DFT-r2SCAN run on a Si dangling bond (backed by one Ge, one O and one Si) with added F near the interface of HfO2/SiO2 on Si0.5Ge0.5(001) strained to Si, 0.6 Å into the Si0.5Ge0.5 from interface 1, the upper (001) face of Si0.5Ge0.5 against SiO2 (remark: one site in one model; the site was built around H, so may be tight; a lower structure may be missing; not checked against measurements) finished: binding energy (positive if bound) relative to interstitial F 6.6 Å into the Si0.5Ge0.5 (Fermi level at the VBM of Si0.5Ge0.5) = 3.25 eV, binding energy (positive if bound) relative to interstitial F 6.6 Å into the Si0.5Ge0.5 (Fermi level at mid-gap of Si0.5Ge0.5) = 3.27 eV, binding energy (positive if bound) relative to interstitial F 6.6 Å into the Si0.5Ge0.5 (Fermi level at the CBM of Si0.5Ge0.5) = 3.06 eV